Calculated properties

Crystal  Symmetry  System  Functional  Result
orthorhombic Ca1 Mg2 Se3  Immm, No. 71  -  DD-r2SCANH  theoretical band-gap energy 3.85 eV
HfFeIrIn  F-43m  -  r2SCAN+rVV10  average DOS within approximately ±0.2 eV of the Fermi level 0.164 states/eV per atom; mean magnitude of the group velocity on the Fermi surface 2.118 10⁵ m/s
tetragonal C1 N1 Nb4  I4̄m2, No. 119  -  OFR2  theoretical band-gap energy 0.00 eV
Ni3In  Pm-3m  -1.2% uniaxial strain along [001]  DFT (PBEsol)  mean atomic volume 12.5 Å³ per atom